Calculated properties

NbAu2 in Cmcm, Li substituting for Au, 1 in 24 / PET-OMAD-S (machine-learned potential) / energy of substitution: 0.25 eV
Ba4PoI4 in C2/m, substitutional S impurity at the I site (SI) (5-fold site), sublattice concentration 1/12 / mBEEF (remark: doubtful: it includes the strain energy of another functional's geometry) / energy of substitution: -1.44 eV
Hf2Se3Te in P3m1, substitutional Sb impurity at the Te site (SbTe) (site 1 of 2), sublattice concentration 1/8 / HSE06+D3(BJ) (remark: doubtful: it includes the strain energy of another functional's geometry) / energy of substitution: 1.60 eV
Zn3Se2Te in C222, substitutional Fe impurity at the Zn site (FeZn) (next to 3 Se and 1 Te), sublattice concentration 1/12 / HSE06 / energy of substitution: 0.44 eV
Ga6AlSb7 in P1, substitutional Zn impurity at the Ga site (ZnGa) (site 5 of 6), sublattice concentration 1/12 / PBEsol (remark: doubtful) / energy of substitution: 0.32 eV
CaMgAg4 in F-43m, Cd substituting for Mg, 1 in 4 / SevenNet-0 (machine-learned potential) / energy of substitution: -0.04 eV
Rb2CrH5 in P4/mmm, Cd substituting for Cr, 1 in 4 / MACE-MPA-0 (machine-learned potential) (remark: not the ground state) / energy of substitution: 0.81 eV
Co2ZrSi2 in I4/mmm, substitutional Mn impurity at the Zr site (MnZr), sublattice concentration 1/5 / PBEsol / energy of substitution: 3.33 eV